DFT results

Holes in Ca3 O12 Sr1 Ti4 (Pm) was studied in r²SCAN + SOC, where its thermoelectric power at 600 K and a carrier density of 1e+18 cm⁻³ equals 834 μV/K, its thermoelectric power at 600 K and a carrier density of 1e+19 cm⁻³ equals 636 μV/K, its thermoelectric power at 600 K and a carrier density of 1e+20 cm⁻³ equals 438 μV/K and its thermoelectric power at 600 K and a carrier density of 1e+21 cm⁻³ equals 246 μV/K.
Holes in Ga5 H1 O8 (P63mc) was studied in HSE06 + SOC, where its thermoelectric power at 600 K and a carrier density of 1e+18 cm⁻³ equals 814 μV/K, its thermoelectric power at 600 K and a carrier density of 1e+19 cm⁻³ equals 616 μV/K, its thermoelectric power at 600 K and a carrier density of 1e+20 cm⁻³ equals 418 μV/K and its thermoelectric power at 600 K and a carrier density of 1e+21 cm⁻³ equals 224 μV/K.